Simulation summary

With ωB97X-D3(BJ), we obtain for the silylation channel of the gas-phase Ti(CH3)Cl3 + Si2Cl6 reaction leading to Ti(SiCl3)(CH3)Cl2 + SiCl4 a distance between the newly bonded Ti and Si atoms in the first product of 2.51 Å, a Mayer bond order of the new Ti-Si bond in the first product of 0.90, a Hirshfeld charge of Ti in the first product of 0.40 e, an interatomic distance R(Si-Cl) of the newly created bond in the second product of 2.02 Å, a Mayer bond order (MBO) of the newly formed Si–Cl bond in the second product of 1.25 and a Hirshfeld (stockholder) charge on the second product's Si atom of 0.34 e.